Computed values

We ran binary-encounter-Bethe (BEB) theory on G0W0 levels//ωB97X-D3(BJ) on gaseous Zr(vinyl)(OMe)3 (name: trimethoxo(vinyl)zirconium) (remark: not checked against measurements) and found that its maximum total electron-impact ionization cross section is 25.2 Å² and its peak position of the electron-impact ionization cross section is 78 eV.
We ran DD-PBE0 on HSE06 geometries on Be on C's site in C (Fd-3m) (charge +1, spin 3/2, about Td symmetry, nucleus: C with 3 C at 1.51 Å and 1 Be at 1.70 Å, 1.7 Å from the atom with the most spin, mean of 4 alike) and found that its carbon-13 contact hyperfine coupling is 14.0 MHz, its b(¹³C) (where A∥ = a + 2b) is 11.2 MHz and its integrated spin magnetization in the atom's Voronoi volume is 0.274 electrons.
We ran HSE06 on r2SCAN geometries on an In atom (with a share of the trapped electrons; neighbours O at 2.18, 2.48 and 2.50 Å; nearest metal Zn at 3.24 Å; 2.26 Å from the defect) at an O vacancy holding two H (charge 0; as one H on metal and a hydroxyl; the missing O was bonded to 3 In; nearest metals In at 2.0 Å, In at 2.2 Å, In at 2.3 Å, Zn at 3.0 Å and In at 3.2 Å) in InGaZnO4 (amorphous) (remark: such values missed their lab check, which had only other elements; a learned potential made the glass; includes a lasting rearrangement of the glass) and found that its quadrupole coupling constant C_Q of ¹¹⁵In is -341 MHz and its quadrupolar asymmetry parameter ηQ is 0.20.
When the bcc Mo(001)/N/bcc Mo(001) junction with 6.7 N atoms per nm² (from bottom to top, no twist between close-packed directions) is calculated with r2SCAN meta-GGA (remark: this method missed its lab check; an idealized interface; a lower electronic state may exist; it has moments that may be an artifact), the W_sep at the weakest cut is 4.25 J/m^2.
When a shorted capacitor of tetragonal (P4mm) PbZr0.5Ti0.5O3 (001) between Ni(001) electrodes (17 cation planes thick, ending in (Zr,Ti)O2, ordered alloy, fcc Ni strained to fit the film, abrupt single-domain model) is calculated with PBEsol on r2SCAN+rVV10 geometries (remark: the same calculation in HSE06 missed its lab check; carriers spilled into the film in r2SCAN+rVV10, so barriers and fields reflect a pinned band edge, not the interface), the electron injection barrier at the electrode from which the polarization points away is 1.24 eV, the electron SBH at the interface on the head side of the polarization vector is -0.19 eV, the hole Schottky barrier height with polarization pointing away from the interface is 1.18 eV and the hole injection barrier at the electrode to which the polarization points is 2.61 eV.
When B on Si's site near the interface of SiO2 on the polar faces of 4H-SiC (3.7 Å into the 4H-SiC from interface 1, the Si face, (0001), of 4H-SiC against SiO2) is calculated with HISS (remark: one site in one model; the same calculation in HSE06 missed its lab check), the thermodynamic transition level ε(0/-1) relative to the 4H-SiC valence band maximum is 0.82 eV.
We ran r2SCAN meta-GGA on substitutional Zn on an Hf site near the amorphous HfO2/amorphous InGaZn4O7 interface (distance to interface 2 = 1.0 Å, in a-HfO2, O coordination number 7) (remark: one site in one model; a metastable level in HSE06; involves a charge at which the stack's own anions bond to each other; the same calculation in HSE06 missed its lab check) and found that its ε(0/-1) − E_VBM, a-InGaZn4O7 is 1.06 eV.
When the H_i-W_Hf associate in HZO (Pc, monoclinic) (polar orthorhombic phase, Hf and Zr in alternate (001) planes, charge 0, C1 symmetry, local vibrational mode: the 3rd highest of 3) is calculated with r2SCAN meta-GGA, the fractional contribution of the defect's hydrogen atom to the kinetic energy of the mode is 0.95.
We ran r2SCAN meta-GGA on an O atom (neighbours Zn at 2.01 Å (which has 5 O), In at 2.15 Å (6 O), In at 2.22 Å (4 O), In at 2.28 Å (6 O); 3.53 Å from the defect) at an O vacancy holding one H (charge 0; as H on metal; the missing O was bonded to 1 In, 1 Ga and 1 Zn; nearest metals Ga at 1.9 Å, Zn at 2.0 Å, In at 2.1 Å, In at 3.2 Å and In at 3.2 Å) in a-InGaZnO (In:Ga:Zn = 2:3:1) (remark: not checked against measurements; a learned potential made the glass; it may ionize in a larger cell; this form is never the stable one in HSE06) and found that its one-third of the trace of the ¹⁷O hyperfine tensor is -107 MHz, its smallest-magnitude ¹⁷O A-tensor principal component is -97.0 MHz, its intermediate-magnitude principal value of the ¹⁷O hyperfine tensor is -97.0 MHz and its oxygen-17 principal hyperfine parameter A of largest magnitude is -128 MHz.
When Mg on Al's site next to Ti on Al's site in wurtzite AlN (P63mc) (charge +1, spin 1/2, about Cs symmetry, nucleus: N with 3 Al at 1.91 Å and 1 Mg at 2.21 Å, with the most spin) is calculated with HSE06 hybrid DFT, the ¹⁴N HFC principal value Aii (lowest in magnitude) is -14.4 MHz, the principal component of A(¹⁴N) with the second-largest magnitude is -14.4 MHz, the largest-magnitude principal value of the ¹⁴N hyperfine tensor is 78.6 MHz and the core contribution to A_iso(¹⁴N) is -30.8 MHz.
When an O atom (bonded to S, and to W of the surface) of intact adsorbed MeSO3H on bare W(110) (coverage 0.88 per nm²) is calculated with r2SCAN ΔSCF on r2SCAN+rVV10 geometries (remark: its lab check passed, but had no case like this; at best metastable, as a reacted form is lower), the BE(O 1s) relative to the Fermi edge with single-line experimental calibration is 532.63 eV.
When an O atom (bonded to 2 Ga and 2 Zn; 2.80 Å from the defect) at interstitial H (charge -1; as H on metal; nearest metals Ga at 1.6 Å, Ga at 2.7 Å, Ga at 2.9 Å, Zn at 3.2 Å and Zn at 3.4 Å) in a-InGaZnO (In:Ga:Zn = 1:2:1) is calculated with LAK on r2SCAN geometries (remark: such values missed their lab check; a learned potential made the glass; usually not the lowest form at this charge), the ¹⁷O QCC (C_Q) is 1.59 MHz.
When the reaction CHCH(CH)O* → CHCHO* + CH* on Ir(100) is calculated with harmonic transition-state theory on r2SCAN+rVV10//rev-vdW-DF2 (remark: the same calculation in rev-vdW-DF2 missed its lab check on barriers), the log10 kf(200 °C) in s⁻¹ is 8.2, the log10 kf(300 °C) in s⁻¹ is 9.1, the log10 kf(400 °C) in s⁻¹ is 9.8 and the log10(k_rev/s⁻¹) at 300 °C, per site at unit coverages is -5.0.
We ran HSE06 hybrid DFT on the point defect C_Se in Zn3MgSe4 (P-43m, cubic) (chemically ordered alloy) (remark: a charge may not be stable; a further charge may be stable) and found that its maximum stable charge state, q_max is 3 e.
When a single Y adatom on Rh(110) is calculated with transition-state theory on RPBE with PBEsol's prefactor (remark: the same calculation in r2SCAN+rVV10 missed its lab check on barriers; the prefactor is assumed, and may be tenfold off), the surface exchange rate per path for the adatom at 25 °C is 970 s⁻¹, the surface exchange rate per path for the adatom at 100 °C is 64000 s⁻¹, the surface exchange rate per path for the adatom at 250 °C is 7.6e+06 s⁻¹ and the surface exchange rate per path for the adatom at 400 °C is 1.1e+08 s⁻¹.
When CH adsorbed on Ni-terminated δ-Ni2Si(100) (axes b < a < c) precovered with 13.4 Si per nm² (in-plane cell area 1.05 nm²) is calculated with rev-vdW-DF2, the net atoms-in-molecules (AIM) charge of the adsorbate is -1.88 e, the adsorption-induced work function shift Δφ is -0.22 eV and the highest unscaled harmonic adsorbate frequency ω_max is 2996 cm^-1.
We ran transition-state theory on r2SCAN+rVV10 on the reaction O-H* + Ta(NMe2)5 → O-Ta(NMe2)4* + HNMe2 (first ligand exchange) on hydroxylated β-Ga2O3(010) surface (5.8 terminal OH nm⁻², 5.8 bridging OH nm⁻²) (A = 1.37 nm² per surface cell) (remark: this method missed its lab check on barriers) and found that its log10 k (s⁻¹) for barrier crossing from the adsorbed state, 100 °C is 8.2, its log10 k (s⁻¹) for barrier crossing from the adsorbed state, 200 °C is 9.0, its log10 k (s⁻¹) for barrier crossing from the adsorbed state, 300 °C is 9.5 and its log10 k (s⁻¹) for barrier crossing from the adsorbed state, 400 °C is 9.8.
When the Sb_Ge-P_Ge associate in diamond-cubic germanium (Fd-3m, cubic) (M_tot = 0 μ_B at q = +2, M_tot = 1 μ_B at q = +1) is calculated with HSE06 + one-dimensional multiphonon theory (remark: one charge is never the lowest (negative U); the pair isn't bound at some charges; from an extrapolated curve; near or past the s-wave limit, so it only shows fast capture; such values missed their lab check badly, and real capture can be far faster), the direct multiphonon-emission cross section for conduction-band electron capture at room temperature, q = +2 is 3e-13 cm², the direct multiphonon-emission cross section for conduction-band electron capture at 150 K, q = +2 is 2.9e-13 cm², the direct multiphonon-emission cross section for conduction-band electron capture at 450 K, q = +2 is 2.7e-13 cm², the nonradiative electron capture coefficient at room temperature, direct multiphonon emission, for a center initially in charge state +2 is 7.6e-06 cm³/s and the Ea of the electron capture cross section around 300 K, defect initially in charge state +2 is 0.00 eV.
We ran r2SCAN meta-GGA on an O atom (bonded to 3 In and 1 Ga; to 3 In without the defect; 3.11 Å from the defect) at interstitial H (charge -1; as a hydroxyl; nearest metals Zn at 2.5 Å, In at 2.5 Å, Zn at 2.5 Å, Zn at 2.6 Å and In at 2.7 Å) in amorphous In-Ga-Zn oxide (In:Ga:Zn = 2:1:3) (remark: not checked against measurements; a learned potential made the glass; it may ionize in a larger cell; metals trap two of the electrons, and in HSE06 such forms are almost never as stable as charge +1; without the cell's charged background, about 0.2 eV higher per unit of positive charge; with the core hole its sign may differ) and found that its initial-state O 1s core-level shift (CLS) from the mean O binding energy in the defect-free film is -0.20 eV and its initial-state chemical shift of the O 1s XPS binding energy from the same atom's defect-free value is -0.17 eV.
We ran rev-vdW-DF2//r2SCAN+rVV10 on the etch step (*CH2)Si(CH3)3 + HF(g) + H2O(g) → *CH3 + H2O(g) + SiF(CH3)3(g) (HF breaking the last Si-C back bond, with H2O as the proton's relay) on hydroxylated α-cristobalite SiO2(101) (4.9 OH/nm², single silanols) (simulation cell of 1.63 nm²) (remark: r2SCAN+rVV10 missed its lab check on barriers) and found that its activation energy Ea with respect to the adsorbed reactant state is 1.51 eV, its ETS (relative to separated reactants) is 0.14 eV, its ΔE‡_rev (adsorbed products → TS) is 2.13 eV and its ΔE_overall (maximum of later-state minus earlier-state energy, incl. desorption) is 1.51 eV.
When the Vac_O-La_Zr associate in monoclinic zirconium dioxide (charge +2, spin 1/2, on the O site with 3 Zr at a mean 2.09 Å, about C1 symmetry, nucleus: Zr with 6 O at 1.98 to 2.15 Å, 2.15 Å from the atom with the most spin) is calculated with PBEsol on HSE06 geometries (remark: the isotropic part is numerically unsure by about 3 MHz; the isotropic part lacks core polarization), the isotropic hyperfine parameter a for zirconium-91 is 8.85 MHz.
We ran LAK on r2SCAN geometries on an In atom (with a share of the trapped electrons; neighbours O at 2.10, 2.18, 2.26, 2.26 and 2.33 Å; nearest metal In at 3.13 Å; 1.9 Å from the defect) at an O vacancy (charge 0; the missing O was bonded to 4 In; nearest metals In at 1.8 Å, In at 1.9 Å, In at 2.4 Å, In at 2.5 Å and Ga at 3.5 Å) in a-InGaO (In:Ga = 2:1) (remark: such values missed their lab check, which had only other elements; a learned potential made the glass; the sign means little, as η is near 1) and found that its quadrupole coupling constant C_Q of ¹¹⁵In is 192 MHz and its quadrupolar asymmetry parameter ηQ is 0.73.
We ran TASK on r2SCAN+rVV10 geometries on a Pca2_1 Hf0.5Zr0.5O2(111) ferroelectric capacitor with Rh(111) electrodes under short-circuit boundary conditions (6 cation planes thick, ordered alloy, fcc Rh strained to fit the film, abrupt single-domain model, polarization counted from cubic fluorite, with 1/2 H added for each outermost cation at its top interface, polarized away from the top interface) (remark: not checked against measurements) and found that its Φn(top interface) − Φn(stoichiometric top interface) is 0.12 eV.
When an O atom (neighbours Ga at 1.83 Å (which has 4 O), Ga at 1.95 Å (5 O), Zn at 2.07 Å (4 O)) in a-GaZnO (Ga:Zn = 5:1) (no defects, quench #3, broadening = 1 eV, energy calibrated to expt. ZnO peak) is calculated with LAK with a full core hole on r2SCAN geometries (remark: not checked against measurements; a learned potential made the glass), the O K-edge absorption cross section at the 1st of 2 peaks is 1.23 Mb and the σ_peak (O K-edge, 2nd of 2 peaks) is 0.59 Mb.